Q: What does DFT (LDA) give for monoclinic ordered Mg₀.₅Zn₀.₂₅Hg₀.₂₅SiAs₂ [Pm, no. 6] (remark: doubtful: it includes the strain energy of another functional's geometry)?
A: The excess enthalpy over a mechanical mixture of Ama2 MgHgSi₂As₄ and Ama2 MgZnSi₂As₄ is 1.905 meV/atom.